Computed values

Crystal & Space group & Functional & Bulk over shear modulus & Longitudinal sound speed [km/s] & Transverse sound speed [km/s] & Mean sound speed [km/s] & Debye temperature [K] & Minimum lattice thermal conductivity [W/(m K)] \\
\hline
Sr2ZnBiSb (strontium zinc bismuth antimonide) & Cmc2_1 & r2SCAN+rVV10 & 1.72 & 3.27 & 1.87 & 2.08 & 194 & 0.38 \\